monoclinic BiTeO$_{4}$ (Cc, #9), electron carriers
functional: HSE06 + spin-orbit coupling
highest power factor over relaxation time (300 K): 12 ×10¹⁰ W/(m K² s)
highest power factor over relaxation time (600 K): 24 ×10¹⁰ W/(m K² s)
highest power factor over relaxation time (900 K): 30 ×10¹⁰ W/(m K² s)

orthorhombic BaCaGe (barium calcium germanide) (Pnma, #62)
functional: r2SCAN + spin-orbit coupling
remark: The undoped crystal's own electrons and holes change the coefficient by 10 μV/K or more up to 10¹⁹ per cm³ at 600 K and up to 10²⁰ at 900 K, and the second set's often at heavier doping and lower temperature too. Those values, of which some even have their sign reversed, hang on the gap, and on giving electrons and holes the same relaxation time. r2SCAN usually makes a gap too narrow. HSE06 gives these bands a gap of 0.68 eV
undoped conductivity over relaxation time (c, 300 K): 0.00013 ×10¹⁸ per Ω m s
undoped conductivity over relaxation time (c, 600 K): 0.034 ×10¹⁸ per Ω m s
undoped conductivity over relaxation time (c, 900 K): 0.28 ×10¹⁸ per Ω m s

Zn2Sn3O8 (C2/m), electrons
functional: HSE06 + spin-orbit coupling
Seebeck coefficient at 600 K (doping 1e+18 per cm³): -411 μV/K
Seebeck coefficient at 600 K (doping 1e+19 per cm³): -220 μV/K
Seebeck coefficient at 600 K (doping 1e+20 per cm³): -74 μV/K

tetragonal BeI$_{2}$ (beryllium iodide) (I4$_{1}$/acd, #142), at 300 K
functional: r2SCAN+rVV10
cubic forces at classical thermal displacements percent of harmonic: 19
four phonon percent of heat carrying phonons scattering: 9
tunnelling percent of conductivity: 20

cubic Cu$_{3}$WO$_{6}$ (copper tungsten oxide) (Pa-3, #205)
functional: r2SCAN
vibrational free energy (50 K): 64 meV/atom
vibrational free energy (100 K): 62 meV/atom
vibrational free energy (200 K): 51 meV/atom
vibrational free energy (298 K): 33 meV/atom
vibrational free energy (600 K): -60 meV/atom
vibrational free energy (1000 K): -238 meV/atom

MgNi2Sb (Fm-3m)
functional: PBEsol + spin-orbit coupling
electron phonon coupling lambda: 0.54
three lowest branches share of lambda: 69 %
superconducting temperature: 1.0 K
superconducting temperature anisotropic: 1.5 K
superconducting temperature by McMillan's formula: 1.1 K
superconducting temperature by Allen and Dynes formula: 1.2 K

rhombohedral Ag$_{2}$NiO$_{2}$ (silver nickel oxide) (R-3m, #166)
functional: r2SCAN+U
remark: without LO-TO splitting
highest zone-center phonon frequency: 424 cm⁻¹

monoclinic V$_{2}$O$_{5}$ (vanadium oxide) (C2/m, #12), holes
functional: HSE06 + spin-orbit coupling
Seebeck coefficient at 900 K (doping 1e+19 per cm³): 643 μV/K
Seebeck coefficient at 900 K (doping 1e+20 per cm³): 445 μV/K
Seebeck coefficient at 900 K (doping 1e+21 per cm³): 247 μV/K

tetragonal BaZrO$_{3}$ (barium zirconium oxide) (I4/mcm, #140), XPS O 1s signal, reference: IrO2, in space group 136
functional: r2SCAN
binding energy from the valence band top: 527.57 eV
binding energy shift: -2.43 eV
initial state part of the shift: -3.87 eV
screening part of the shift: 1.44 eV

monoclinic LaCuSe$_{2}$ (lanthanum copper selenide) (P2$_{1}$/c, #14)
functional: r2SCAN
rms displacement along one axis at 298 K (La): 0.091 Å
rms displacement along one axis at 298 K (Cu): 0.132 Å
rms displacement along one axis at 298 K (Se): 0.092 Å

tetragonal SrInAlTe$_{4}$ (strontium indium aluminum telluride) (P4/nbm, #125), at 600 K
functional: r2SCAN+rVV10
median free path (heat carriers): 16 nm
median speed (heat carriers): 1.6 km/s
median lifetime (heat carriers): 8.6 ps

monoclinic Ca$_{2}$Ge$_{3}$O$_{8}$ (C2/m, #12), at 600 K
functional: r2SCAN
median free path (heat carriers): 19 nm
median speed (heat carriers): 4.0 km/s
median lifetime (heat carriers): 3.6 ps

orthorhombic BaErAgSe$_{3}$ (barium erbium silver selenide) (Cmcm, #63)
functional: HSE06
electronic permittivity: 6.38
refractive index: 2.52
birefringence: 0.126
reflectance below the gap: 0.187
electronic polarisability: 24.1 Å³ per formula unit

orthorhombic Hg$_{2}$CdS$_{3}$ (mercury cadmium sulfide) (Cmc2$_{1}$, #36)
functional: r2SCAN+rVV10
nearest neighbours (Cd–S): 2.53 Å
nearest neighbours (Hg–S): 2.55 Å

zircon-type ScVO$_{4}$
functional: r2SCAN
thermal expansion at 300 K (a): 1.7 ppm/K
thermal expansion at 300 K (b): 1.7 ppm/K
thermal expansion at 300 K (c): 13.5 ppm/K
expt.: linear thermal expansion coefficient = 3.9 10⁻⁶/K (zircon, along a, 293 to 1473 K, high-temperature XRD), linear thermal expansion coefficient = 12.95 10⁻⁶/K (zircon, along c, 293 to 1473 K, high-temperature XRD)

hexagonal BaZnSn intermetallic (P6$_{3}$/mmc, #194)
functional: r2SCAN + spin-orbit coupling
remark: The undoped crystal's own electrons and holes change the coefficient by 10 μV/K or more up to 10²⁰ per cm³ at 300 K, up to 10²⁰ at 600 K and up to 10²¹ at 900 K, and the second set's often at heavier doping and lower temperature too. Those values, of which some even have their sign reversed, hang on the overlap, and on giving electrons and holes the same relaxation time. r2SCAN can close a real gap
undoped conductivity over relaxation time (a, 300 K): 61 ×10¹⁸ per Ω m s
undoped conductivity over relaxation time (a, 600 K): 63 ×10¹⁸ per Ω m s
undoped conductivity over relaxation time (a, 900 K): 67 ×10¹⁸ per Ω m s
undoped conductivity over relaxation time (c, 300 K): 17 ×10¹⁸ per Ω m s
undoped conductivity over relaxation time (c, 600 K): 17 ×10¹⁸ per Ω m s
undoped conductivity over relaxation time (c, 900 K): 17 ×10¹⁸ per Ω m s